With DFT-r2SCAN, we obtain for substitutional Be on the Si site at the C core of the basal 90° Shockley partial dislocation in SiC in No. 186 (4H polytype, Burgers vector 1/3⟨1-100⟩, line along ⟨11-20⟩, glide plane (0001), core structure: glide set, with the double-period reconstruction, one defect per 12.3 Å of line) (remark: this method missed its lab check in Si) a binding energy to the dislocation (positive if they attract, Fermi level 0.48 eV above the valence band) of 1.33 eV and a binding energy to the dislocation (positive if they attract, Fermi level 2.4 eV above the valence band) of 0.17 eV.

With ωB97M-V/C-PCM//B3LYP-D4, we obtain for the aqueous cleavage of the Ga-N bond of GaCl2(H2O)-NHGa(OH)2(H2O) (a cluster model of GaN) by H3PO4 (3 further explicit waters, etchant at 1 mol/L, a path on which the metal first binds the new group) (remark: this method missed its lab check; the change with temperature is unreliable; the metal has fewer neighbors than in many solids, so may react far more easily than its film; the metal may hold too few waters; ωB97M-V's barriers on metals are below measured ones; forms with a further bridge, which can be much lower, were left out) a log10 of the Eyring rate per bond in s⁻¹ (80 °C, 1 mol/L of etchant) of 5.5 and a log10 of the Eyring rate per bond in s⁻¹ (160 °C, 1 mol/L of etchant) of 5.0.

Calculations on S_O in magnesium oxide (MgO) in No. 225 (charge +3, spin 1/2, about C1 symmetry, nucleus: S with 1 O at 1.69 Å and 6 Mg at 2.20 to 2.74 Å, part of the defect and with the most spin) with DFT-HSE06 (remark: this charge is never the stable one; the isotropic part lacks core polarization) yield an isotropic ³³S hyperfine coupling a of 30.1 MHz and an axial ³³S hyperfine coupling b (A∥ = a + 2b) of 48.2 MHz.

With HSE06 (relaxed in HSE06), we obtain for amorphous indium tin zinc oxide (In:Sn:Zn = 4:1:1 in atomic ratio) with interstitial hydrogen (150-atom sample no. 5) (remark: a learned potential made the glass; the activation energy is too high, to judge by measurements on In-Ga-Zn oxides) a long-range migration barrier from the deepest site (charge +1) of 1.41 eV.

With PBEsol on HSE06 geometries, we obtain for the H_i–Ca_Al complex in alpha-Al2O3 (charge +2, spin 1, about C1 symmetry, nucleus: Ca with 6 O at 2.08 to 2.42 Å, part of the defect, 4.11 Å from the atom with the most spin) (remark: the isotropic part lacks core polarization) an isotropic ⁴³Ca hyperfine coupling a of -10.7 MHz and an axial ⁴³Ca hyperfine coupling b (A∥ = a + 2b) of -1.62 MHz.

Calculations on Ir_Al in B3 AlSb with G₀W₀@r2SCAN + r2SCAN+rVV10 relaxation energies (remark: spin-orbit coupling matters here, and is left out; less sure for a partly filled d or f shell; a charge may not be stable; not converged with the cell's size; not checked against measurements) yield a transition level above valence band (+2/+1) of 0.17 eV.

Calculations on the reaction CH3CH(CH3)OH* → CH3C(CH3)OH* + H* on Ru(0001) precovered with 4.9 C2H5 per nm² (1.02 nm² cell) with RPBE//rev-vdW-DF2 (remark: the layer has a lower arrangement that the search missed; the search may have missed a lower arrangement of the layer) yield an energy of the transition state relative to the gas-phase reactant of 2.54 eV and an energy of the transition state less that on the clean surface, both relative to the gas of 1.40 eV.

With DFT-PBEsol, we obtain for the band of the Si-N stretch of NH bonded to Ru and Si (one mode per cell) at the reacting site after the step N-H* + RuCp2 → N-Ru(C5H5)* + CpH on β-Si3N4(0001) with 6.0 NH2 and 6.0 NH per nm² (1.5 nm² cell) (remark: not checked against measurements; the product may have lower forms) an infrared intensity (per cell, field normal to the surface) of 33 km/mol.

With RPBE, we obtain for PtAl2 intermetallic in No. 225 (fluorite-type structure, in compression along [110], other stresses relaxed) a true compressive stress (at 0.8% compressive strain) of 0.83 GPa, a true compressive stress (at 2% compressive strain) of 1.89 GPa, a true compressive stress (at 4% compressive strain) of 2.85 GPa and a true compressive stress (at 5% compressive strain) of 3.15 GPa.

With RPBE//rev-vdW-DF2, we obtain for the elementary step cyclo[C(CH)CHCHCHCH]* + O* -> cyclo[C(C)CHCHCHCH]* + OH* on the Rh(100) surface an activation barrier from the separately adsorbed reactants of 1.06 eV.

Calculations on Si_i in cubic BAs (in the lowest form on its migration path) with DFT-r2SCAN (remark: a rival form or path lies close; not checked against measurements) yield a lowest principal value of the elastic dipole (positive if it expands the crystal) (charge 0) of 14.6 eV, a middle principal value of the elastic dipole (positive if it expands the crystal) (charge 0) of 20.1 eV and a highest principal value of the elastic dipole (positive if it expands the crystal) (charge 0) of 38.8 eV.

With r2SCAN+rVV10 on rescaled rev-vdW-DF2 geometries, we obtain for one platinum atom incorporated on the nickel sublattice of NiSi at 1.6 Å below the Ni/Si-terminated (010) face (axes b < a < c) (remark: the same calculation in rev-vdW-DF2 missed its lab check on pure metals) a substitution energy (Pt taken from solid Pt, Ni returned to ferromagnetic solid Ni) of -0.29 eV and a segregation energy (from the like site 5.0 Å deep, negative if this site is favored) of -0.03 eV.

Calculations on a Zn atom (bonded to 4 O; 3.71 Å from the defect) at an O vacancy holding two H (charge +2; as one H on metal and a hydroxyl; the missing O was bonded to 3 In; nearest metals In at 1.9 Å, In at 2.3 Å, In at 2.7 Å, Zn at 3.3 Å and Zn at 3.4 Å) in amorphous oxide of In and Zn in the atomic ratio 1:1 with DFT-r2SCAN (remark: such values missed their lab check; a learned potential made the glass; includes a lasting rearrangement of the glass) yield a quadrupole coupling C_Q of ⁶⁷Zn of 40.1 MHz and a field-gradient asymmetry η of 0.61.

With harmonic transition-state theory on rev-vdW-DF2, we obtain for the TaN(10-11) surface reaction Ta(CH3)Cl2* → Ta(CH3)Cl* + Cl* (ε phase, N-terminated slab) (remark: this method missed its lab check on barriers) a log10 of the forward rate constant in s⁻¹ (200 °C) of 9.9, a log10 of the forward rate constant in s⁻¹ (300 °C) of 10.3, a log10 of the forward rate constant in s⁻¹ (400 °C) of 10.6 and a log10 of the backward rate constant in s⁻¹ (300 °C, per site at unit coverages) of 5.8.

With DFT-r2SCAN, we obtain for a Ga atom (bonded to 5 O; 2.92 Å from the defect) at interstitial H (charge -1; as a hydroxyl; nearest metals Ga at 2.3 Å, Ga at 2.5 Å, Ga at 2.6 Å, Zn at 2.7 Å and Ga at 2.9 Å) in amorphous oxide of Ga and Zn in the atomic ratio 5:1 (remark: such values missed their lab check; a learned potential made the glass; metals trap two of the electrons) a quadrupole coupling C_Q of ⁷¹Ga of -13.3 MHz and a field-gradient asymmetry η of 0.81.

Calculations on the Sc_Ga–Mn_Ga complex in wurtzite GaN in No. 186 (charge 0, spin 2, about Cs symmetry, nucleus: Mn with 4 N at 1.92 to 2.04 Å, part of the defect and with the most spin) with DD-PBE0 on HSE06 geometries (remark: transition-metal guests' couplings missed their lab check; the orbital term is left out, and may be large) yield an isotropic ⁵⁵Mn hyperfine coupling a of -96.0 MHz and an axial ⁵⁵Mn hyperfine coupling b (A∥ = a + 2b) of 21.3 MHz.

Calculations on the reaction Al-O + HBr → Al-Br + H-O of one molecule with one Al-O bond in amorphous Al3O3N (at one 1.74 Å bond picked for a low transition state, with the attacked Al bonded to 2 O and 2 N, and the leaving O to 3 Al at angles of 90° and 124° to the bond, before the molecule comes) with r2SCAN+rVV10 (remark: a learned potential made the glass) yield a Bader charge of the attacked Al of 2.45 e and a Bader charge of the leaving O of -1.67 e.

With r2SCAN+rVV10 with PBEsol's Born charges and ε∞, we obtain for perovskite SrTiO3:Na,Nb (2 Na_Sr + 2 Nb_Ti per 8 f.u.) (one quasi-random cell, stress-free, space group P1, pseudocubic axes a ≤ b ≤ c, single domain at 0 K and fixed strain) (remark: this method missed its lab check; functionals give different space groups; seems to include a switch that may be irreversible; the cell is polar, so this may be a frozen ferroelectric's response; omits the quantum motion that keeps real SrTiO3 non-polar) a permittivity between fields of ±1 MV/cm (along a) of 229, a polarization induced by 1 MV/cm (along a, in the stiffer sense) of 12.33 μC/cm² and an energy density stored at 1 MV/cm (along a, in the stiffer sense) of 4.72 J/cm³.

With ωB97M-V/SMD//B3LYP-D4, we obtain for Si-Si bond cleavage by aqueous HF in the Si(OH)3-Si(SiH3)2GeH3 cluster model of SiGe (3 further explicit waters, etchant at 1 mol/L, associative path) (remark: this method missed its lab check) an electronic energy of the product complex relative to the separated reactants of -158.3 kJ/mol.

With r2SCAN+rVV10, we obtain for the band of the torsion of OH bonded to Si (one mode per cell) at the reacting site after the step O-HfI3* + H → O-HfI2* + HI (earlier: HfI4 binds at O-H and loses I as HI) on low-cristobalite SiO2(101) (single-silanol coverage: 4.9 nm⁻²) (1.6 nm² cell) (remark: such values missed their lab check in r2SCAN+rVV10; the product may have lower forms) a harmonic wavenumber of 458 cm-1 and a harmonic wavenumber with D in place of H of 334 cm-1.

Calculations on rock salt GaN with Be on 4.17% of the cation sites and Hf on 4.17% of the cation sites (stress-free, one quasi-random Ga44Be2Hf2N48 cell) with r2SCAN+rVV10 (remark: not checked against measurements) yield a lattice constant a of 4.228 Å.

Calculations on substitutional germanium on an tungsten site in a-Ni55W45 (mean over sites) with DFT-r2SCAN (remark: not checked against measurements; a learned potential made the glass; some hops end in hardly any well; only 1 site gave a value; sites were chosen for an easy hop of the host's atom) yield a barrier to hop into a neighbouring W vacancy of 0.10 eV.

With PBEsol at r2SCAN's lattice, we obtain for the Ga_In–C_O complex in bixbyite In2O3 in No. 206 (charge +2, C1 symmetry, local vibrational mode: the 3rd highest of 3 found about its light atoms, mainly a stretch of Ga-C) (remark: its lab check passed, but had no case like this) a harmonic wavenumber of 781 cm-1.

Calculations on monoclinic (P21/c) HfO2 with Ti on 12.5% of the cation sites (clamped to the polar phase's (001) plane at +2% biaxial strain, in its own lowest orientation, one quasi-random Hf28Ti4O64 cell) with HSE06 on r2SCAN+rVV10 geometries (remark: not checked against measurements) yield an energy relative to the polar Pca21 film of -85.8 meV per formula unit.

With DFT-r2SCAN, we obtain for the H_i–As_Ge complex in alpha-Ge (at the measured lattice, charge 0, C3v symmetry, local vibrational mode: the 2nd highest of 2, a bend or wag of H across its bond to Ge, 2-fold degenerate) (remark: the cell may be too small) an isotope shift of the harmonic wavenumber (D in place of the defect's H) of -221.3 cm-1 and a harmonic H/D wavenumber ratio (D in place of the defect's H) of 1.410.

With r2SCAN+rVV10//rev-vdW-DF2, we obtain for the sublimation 1/2 Li2(hmds)2(C4H10O)2(s) → LiC10H28NOSi2(g) (C4H10O has SMILES CCOCC) (molecular crystal, space group P-4n2, 2 formula units per primitive cell) (remark: the same calculation in rev-vdW-DF2 missed its lab check on differences between like compounds) a sublimation enthalpy at 298 K of 155.8 kJ/mol.

Calculations on the elementary step MoO2Br2(ads) + Si(ads) → MoO2Br(ads) + SiBr(ads) on Si-terminated Mo3Si(110) at a precoverage of 17.7 Si nm⁻² (1.35 nm² cell) with rev-vdW-DF2 (remark: this method puts whole depositions too far uphill; the surface itself rearranges; an adsorbed state may be short-lived; the search may have missed a lower arrangement of the layer) yield a reaction energy (each species adsorbed separately) of -0.59 eV.

Calculations on As_Mo point defect in suspended monolayer 2H-MoS2 with dielectric-dependent range-separated hybrid r2SCAN yield a highest stable charge of 1 e and a lowest stable charge of -1 e.

With harmonic transition-state theory on r2SCAN+rVV10//rev-vdW-DF2, we obtain for the dissociation of adsorbed NH3 into adsorbed NH2 and H on CH2CHCH2-precovered Ir(111) (2.9 CH2CHCH2 per nm²) (1.03 nm² cell) (remark: the same calculation in rev-vdW-DF2 missed its lab check on clean surfaces' barriers) a log10 of the forward rate constant in s⁻¹ (200 °C) of 2.0, a log10 of the forward rate constant in s⁻¹ (300 °C) of 3.8, a log10 of the forward rate constant in s⁻¹ (400 °C) of 5.1, a log10 of the backward rate constant in s⁻¹ (300 °C, per site at unit coverages) of 3.0 and a log10 of the reaction probability per collision from the gas (300 °C, if the layer doesn't block it) of -4.4.

Calculations on the reaction Si-H* + SiH2(NHtBu)2 → Si-NHtBu* + SiH3(NHtBu) (ligand's swap with surface hydrogen) on Si(100)-(2×1), with one H on each dimer atom (1.18 nm² cell) with r2SCAN+rVV10 yield a change in the cell's outward dipole (at the transition state, from the surface before the step) of 0.28 e Å, a Hirshfeld charge of the reacting H atom (at the transition state) of -0.11 e, a Hirshfeld charge of the reacting N atom (at the transition state) of -0.14 e and a change in the cell's outward dipole (after the step, with any gaseous product gone, from the surface before the step) of 0.27 e Å.

Calculations on an O atom (bonded to 3 Ga; 2.96 Å from the defect) at an O vacancy holding one H (charge +1; as H on metal; the missing O was bonded to 3 Ga; nearest metals Ga at 1.7 Å, Ga at 1.9 Å, Ga at 2.3 Å, Ga at 3.0 Å and Ga at 3.7 Å) in am-Ga2O3 with DFT-r2SCAN (remark: such values missed their lab check; a learned potential made the glass) yield a quadrupole coupling C_Q of ¹⁷O of 6.34 MHz and a field-gradient asymmetry η of 0.32.

Calculations on the H_i–Vac_O complex in rhombohedral LaAlO3 in No. 167 (charge +1, atom: O with 2 Al at 1.88 to 1.93 Å and 4 La at 2.59 to 2.81 Å, 2.6 Å from the defect) with DFT-r2SCAN (remark: the H fills the vacancy) yield a Bader charge of O (ground state) of -1.56 e and a change in the Bader charge of O (from the perfect crystal) of -0.01 e.